First-principles data

Within DD-r2SCAN, the S<sub>O</sub> defect in ordered Hf<sub>0.5</sub>Zr<sub>0.5</sub>O<sub>2</sub> (Pc) (O site, 2 Hf + 1 Zr neighbours at a mean 2.11 Å, net moment 1 μB at charge +3 and 0 μB at charge +2, metastable form at charge +2) (remark: one charge is never the lowest (negative U); the host also self-traps holes; such values missed their lab check) is found to have a vertical excitation energy from the VBM to the defect level, initial charge state +3 of 2.92 eV. Within r²SCAN, the (H<sub>i</sub> + B<sub>C</sub>) complex in 4H-silicon carbide (P6<sub>3</sub>mc) (C(k) site, total magnetization 1 μ_B (q = -1) and 0 μ_B (q = -2)) (remark: one charge is never the lowest (negative U); the pair isn't bound at some charges; such energies were too low in their lab check) is found to have a vertical defect-to-conduction-band transition energy, initial charge -2 of 1.58 eV and a vertical emission energy for radiative capture of a hole by the defect in charge state -2 of 1.03 eV. Within HISS, the P<sub>Al</sub> defect in wurtzite aluminum nitride (total magnetic moment 0 μB for q = +2 and 1 μB for q = +1) (remark: one charge is never the lowest (negative U); such values missed their lab check) is found to have a vertical defect-to-conduction-band transition energy, initial charge +1 of 3.32 eV and a vertical emission energy for radiative capture of a hole by the defect in charge state +1 of 3.30 eV. The C<sub>O</sub> defect in c-indium sesquioxide (M<sub>tot</sub> = 1 μ_B at q = +5, M<sub>tot</sub> = 0 μ_B at q = +4, metastable state at q = +4) was studied in HISS (remark: it has rearranged away from the named sites; one charge is never the lowest (negative U); the same atoms are lower as another defect; an unsure charge correction; such values missed their lab check), where its vertical defect-to-conduction-band transition energy, initial charge +4 equals 2.50 eV. Ti on Ga's site in zinc-blende GaSb (F-43m) (net spin 1 μB at charge 0 and 2 μB at charge -1) was studied in r²SCAN (remark: such energies were too low in their lab check), where its vertical defect-to-conduction-band transition energy, initial charge -1 equals 0.07 eV and its vertical emission energy for radiative capture of a hole by the defect in charge state -1 equals 0.35 eV. The (Vac<sub>Ga</sub> + Ca<sub>Ga</sub>) complex in wurtzite gallium(III) nitride (M<sub>tot</sub> = 1 μ_B at q = -1, M<sub>tot</sub> = 2 μ_B at q = -2, metastable state at q = -2) was studied in HISS (remark: one charge is never the lowest (negative U); the pair isn't bound at some charges; such values missed their lab check), where its vertical defect-to-conduction-band transition energy, initial charge -2 equals 1.59 eV and its vertical emission energy for radiative capture of a hole by the defect in charge state -2 equals 2.47 eV. Within DD-r2SCAN, the Ta<sub>Al</sub> defect in α-aluminium oxide (R-3c) (M<sub>tot</sub> = 1 μ_B at q = -3, M<sub>tot</sub> = 0 μ_B at q = -4, metastable state at q = -4) (remark: one charge is never the lowest (negative U); such values missed their lab check) is found to have a vertical defect-to-conduction-band transition energy, initial charge -4 of 2.08 eV and a vertical emission energy for radiative capture of a hole by the defect in charge state -4 of 8.07 eV. The Mn<sub>Ti</sub> defect in anatase titania (I4<sub>1</sub>/amd) (total magnetic moment 2 μB for q = +1 and 3 μB for q = 0) was studied in r²SCAN (remark: the same atoms are lower as another defect; the spin is unsure; may be a broken-symmetry spin state; the host also self-traps holes; such energies were too low in their lab check), where its vertical excitation energy from the VBM to the defect level, initial charge state +1 equals 1.07 eV. Within r²SCAN, the (N<sub>i</sub> + Ti<sub>Hf</sub>) complex in monoclinic hafnium dioxide (P2<sub>1</sub>/c) (M<sub>tot</sub> = 0 μ_B at q = -1, M<sub>tot</sub> = 1 μ_B at q = -2, metastable state at q = -2) (remark: one charge is never the lowest (negative U); such energies were too low in their lab check) is found to have a vertical defect-to-conduction-band transition energy, initial charge -2 of 1.86 eV. Within DD-r2SCAN, Ag on Zr's site in monoclinic ZrO2 (P21/c) (net spin 0 μB at charge +1 and 1 μB at charge 0) (remark: the same atoms are lower as another defect; the spin is unsure; one charge is never the lowest (negative U); the host also self-traps holes; such values missed their lab check) is found to have a vertical excitation energy from the VBM to the defect level, initial charge state +1 of 3.30 eV. The Zr<sub>Y</sub> defect in C-type yttrium(III) oxide (Y site with 6 O ligands, mean bond length 2.28 Å, net spin moment 1 μB when the charge is 0 and 0 μB when it is -1, metastable geometry at charge -1) was studied in HISS (remark: a lower electronic state was found; such values missed their lab check), where its vertical defect-to-conduction-band transition energy, initial charge -1 equals 1.38 eV. Within HSE, the F<sub>O</sub> defect in disilicon dinitride oxide (Si<sub>2</sub>N<sub>2</sub>O) (Cmc2<sub>1</sub>) (total magnetic moment 0 μB for q = +1 and 1 μB for q = 0) (remark: one charge is never the lowest (negative U); such energies were too low in their lab check) is found to have a vertical defect-to-conduction-band transition energy, initial charge 0 of 4.72 eV and a vertical emission energy for radiative capture of a hole by the defect in charge state 0 of 1.88 eV. Within HISS, the (Sb<sub>Si</sub> + C<sub>Si</sub>) complex in diamond cubic silicon (Fd-3m) (total magnetic moment 1 μB for q = 0 and 0 μB for q = -1) (remark: such values missed their lab check) is found to have a vertical defect-to-conduction-band transition energy, initial charge -1 of 0.25 eV and a vertical emission energy for radiative capture of a hole by the defect in charge state -1 of 1.17 eV. Within HSE, a vacancy of Ga next to interstitial H in beta-Ga2O3 (C2/m) (on the Ga site with 4 O neighbours at a mean 1.84 Å, net spin 1 μB at charge +1 and 2 μB at charge 0, in a metastable form at charge +1) (remark: may be a broken-symmetry spin state; one charge is never the lowest (negative U); the spin is unsure; the host also self-traps holes; such energies were too low in their lab check) is found to have a vertical excitation energy from the VBM to the defect level, initial charge state +1 of 2.21 eV. F on O's site in HfSiO4 (I41/amd) (net spin 0 μB at charge +1 and 1 μB at charge 0) was studied in r²SCAN (remark: one charge is never the lowest (negative U); such energies were too low in their lab check), where its vertical defect-to-conduction-band transition energy, initial charge 0 equals 3.83 eV and its vertical emission energy for radiative capture of a hole by the defect in charge state 0 equals 2.16 eV. Within DD-r2SCAN, the F<sub>O</sub> defect in cubic scandium(III) oxide (Ia-3) (total magnetic moment 1 μB for q = 0 and 0 μB for q = -1) (remark: such values missed their lab check) is found to have a vertical defect-to-conduction-band transition energy, initial charge -1 of 1.71 eV and a vertical emission energy for radiative capture of a hole by the defect in charge state -1 of 5.01 eV. Within r²SCAN, the (Vac<sub>O</sub> + Vac<sub>O</sub>) complex in alpha-quartz silicon dioxide (M<sub>tot</sub> = 0 μ_B at q = 0, M<sub>tot</sub> = 1 μ_B at q = -1, metastable state at q = 0) (remark: such energies were too low in their lab check) is found to have a vertical defect-to-conduction-band transition energy, initial charge -1 of 2.00 eV and a vertical emission energy for radiative capture of a hole by the defect in charge state -1 of 4.61 eV. Within HSE, the (F<sub>i</sub> + W<sub>In</sub>) complex in IGZO (InGaZnO<sub>4</sub>) (P2/m) (cations ordered, In site, first shell of 6 O with mean distance 2.19 Å, m<sub>tot</sub> = 0 μB at q = +2 and 1 μB at q = +1, metastable (not lowest-energy) state at q = +1) (remark: such energies were too low in their lab check) is found to have a vertical defect-to-conduction-band transition energy, initial charge +1 of 1.71 eV and a vertical emission energy for radiative capture of a hole by the defect in charge state +1 of 1.31 eV. Within HISS, the Cl<sub>O</sub> defect in cuprite (dicopper oxide) (total magnetic moment 0 μB for q = +1 and 1 μB for q = 0) (remark: it has rearranged away from the named sites; one charge is never the lowest (negative U); such values missed their lab check) is found to have a vertical defect-to-conduction-band transition energy, initial charge 0 of 2.05 eV and a vertical emission energy for radiative capture of a hole by the defect in charge state 0 of 0.80 eV. Within r²SCAN, the (O<sub>i</sub> + Vac<sub>Si</sub>) complex in zinc-blende Si<sub>0.5</sub>Ge<sub>0.5</sub> (F-43m) (ordered compound, not a random alloy, M<sub>tot</sub>(q = -1) = 1 μB, M<sub>tot</sub>(q = -2) = 0 μB) (remark: the same atoms are lower as another defect; such energies were too low in their lab check) is found to have a vertical defect-to-conduction-band transition energy, initial charge -2 of 0.21 eV and a vertical emission energy for radiative capture of a hole by the defect in charge state -2 of 0.57 eV.